Simulation summary

NaIn2GaI4 (P2/m), neutral I-on-Na antisite, 32-atom cell, from the pure elements
functional: WC
remark: doubtful: it includes the strain energy of another functional's geometry
formation enthalpy: 2.69 eV

SrAgIn2 (Cmcm), neutral Ag vacancy, 32-atom cell, from the pure elements
functional: HSE06
remark: doubtful: it includes the strain energy of another functional's geometry
formation enthalpy: 1.00 eV

NbIrCo4 (F-43m, cubic), neutral missing cobalt atom, 24-atom simulation cell, with respect to the elemental phases
functional: r²SCAN+rVV10
remark: doubtful: it includes the strain energy of another functional's geometry
formation enthalpy: 1.50 eV

Ga6P4AsSb (Pm, monoclinic), neutral antisite antimony on the phosphorus sublattice (site 1 of 4), 24-atom simulation cell, with respect to the elemental phases
functional: PBEsol
formation enthalpy: 0.93 eV

Y2ScInN4 (C2/m, monoclinic), neutral missing yttrium atom (site 2 of 2), 32-atom simulation cell, with respect to the elemental phases
functional: MACE-MPA-0+D3(BJ) (machine-learned potential)
formation enthalpy: 7.20 eV

Mo3MnGa2C2 (P3m1, trigonal), neutral missing molybdenum atom (site 1 of 3), 32-atom simulation cell, with respect to the elemental phases
functional: BEEF-vdW
remark: doubtful: it includes the strain energy of another functional's geometry
formation enthalpy: 1.49 eV

Pb2AuI7 (P-1, triclinic), neutral missing iodine atom (site 4 of 4), 30-atom simulation cell, with respect to the elemental phases
functional: SOGGA
remark: doubtful: it includes the strain energy of another functional's geometry
formation enthalpy: 1.28 eV

Pt9NiSi5 (I-4m2, tetragonal), neutral hydrogen in an interstitial position, 30-atom simulation cell, with respect to the elemental phases
functional: PET-OMat-S (machine-learned potential)
formation enthalpy: 1.35 eV